{"compound": "a Ge dangling bond (backed by three Si) with N in place of the Ge near the interface of SiO2 on relaxed Si0.75Ge0.25(001)", "system": "0.6 Å into the Si0.75Ge0.25 from interface 2", "method": "HSE06", "remark": "one site in one model; not checked against measurements", "passivation reaction energy (negative if exothermic) exchanging atoms with N2 molecules and Ge (Fermi level at mid-gap of Si0.75Ge0.25) [eV]": -1.09}